[transition-state theory on r2SCAN+rVV10] amorphous MoO3 with an OH density of 4.1 nm⁻², as a model of native Mo oxide, reaction MoCl5 → MoCl4* + Cl* at a full inhibitor layer of 3-hexyne (bound by hexyne + H* → C6H11*; 2.7 per nm²), 1.46 nm² cell, gas at 10 Pa (remark: not checked against measurements; a product has no bond to the surface, and might desorb; a surface atom is drawn up, over an unknown barrier; an unconfirmed saddle; may be too low, as electrons probably enter the slab's coarsely sampled conduction band; one patch of a glass that a learned potential made; with estimated vibrations): lg(k_rev/s⁻¹), T = 400 °C = 7.6
[rev-vdW-DF2] CH3CH(CH3)NCHCH3/NiAl(110) with mixed Al/Ni termination: ΔZPVE on adsorption = 0.05 eV, Bader charge on the adsorbate (net) = -0.14 e, work function shift on adsorption at 1 adsorbate per 0.94 nm² = -1.55 eV, maximum harmonic vibrational wavenumber of the adsorbate = 3087 cm^-1
[r2SCAN+rVV10] BCl3 adsorbed on a bare RuAl(110) slab, coverage 1.00 per nm², intact (remark: at best metastable, as a reacted form is lower in r2SCAN+rVV10): shortest Cl-Ru bond length between adsorbate and surface = 2.55 Å, largest-magnitude change in B-Cl bond length on adsorption (signed) = 0.013 Å
[PBEsol ΔSCF on r2SCAN+rVV10 geometries] bare Ir(111) surface, surface Ir atom (bonded to 9 Ir, and to Hf of the adsorbate; level with the adsorbate-free surface's top heavy atom) beside intact adsorbed HfCl4, coverage 0.98 per nm² (remark: its lab check passed, but had no case like this): binding energy of the Ir 4f7/2 photoemission line (zero at the Fermi level, calibrated using one measured line) = 60.41 eV, Ir 4f7/2 core-level shift with respect to the substrate line = -0.40 eV
[r2SCAN+rVV10] magnesium-doped HfO2 in the polar Pca2_1 phase, Mg on 3.12% of cation sites with compensating V_O on 1.56% of O sites, (111) film at -3% biaxial strain, one quasi-random Hf31MgO63 cell, uniform polarization reversal through the tetragonal structure (remark: not checked against measurements): ΔE_sw (switching barrier) = 41.0 meV per formula unit, E_reversed − E_initial (dopants fixed in place) = 13.8 meV per formula unit, ½ΔP on switching, c-axis component = 54.6 μC/cm2, out-of-plane P_s = 33.0 μC/cm2
[HSE06//r2SCAN+rVV10] initially unpassivated, dimerized germanium (100) in the buckled p(2×2) structure, after taking up 3.1 HF per nm² by adsorption, 1.28 nm² cell (remark: r2SCAN+rVV10 missed its lab check on level shifts): change in vacuum level on surface modification, aligned to the potential in the slab interior = 1.10 eV
[transition-state theory on optB88-vdW//r2SCAN+rVV10] amorphous Si3N4, surface groups: 4.3 NH2/nm² + 4.3 NH/nm², reaction [C6H4N3]* + Hf(NMe2)4 → NMe2* + [C6H4N3]Hf(NMe2)3 (Hf(NMe2)4 = tetrakis(dimethylamido)hafnium) at a full inhibitor layer of benzotriazole (bound by benzotriazole + NH2* → C6H4N3* + NH3; 3.4 per nm²), less one molecule per cell,, 1.16 nm² cell, gas at 10 Pa (remark: not checked against measurements; from a constrained structure, not a true saddle; its edge-sharing tetrahedra may be unusually reactive; one patch of a glass that a learned potential made; the slab has a lower form; the top may be a constrained point on the way into the layer; with estimated vibrations): log k (base 10, k in s⁻¹) for the surface reaction from the adsorbed state at 250 °C = -9.4
[rev-vdW-DF2] CH adsorbed on Si-terminated CoSi2(111) precovered with 8.1 O per nm², 1.12 nm² cell (remark: the surface itself rearranges; the layer rearranges into a lower form than its reference; an adsorbed state may be short-lived; the layer has a lower arrangement that the search missed; the search may have missed a lower arrangement of the layer; may include a further rebuilding of the surface): minimum adsorbate–surface C–Si distance = 1.84 Å, minimum adsorbate–surface C–Co distance = 2.00 Å, d_C–H of the adsorbed species = 1.10 Å